Computed values

We ran PET-OMat-S (machine-learned potential) on Mn2HfZr2S8 [C2/m] and found that its bulk modulus B is 54 GPa.
We ran GGA-PBEsol on Nb2CSi [P63/mmc] and found that its electronic DOS in a window of about ±0.2 eV centered on the Fermi energy is 0.361 states/eV per atom, its VRH shear modulus G is 118.0 GPa, its E_VRH is 300.7 GPa, its C11 is 324.9 GPa, its C12 is 139.7 GPa and its C13 is 184.6 GPa.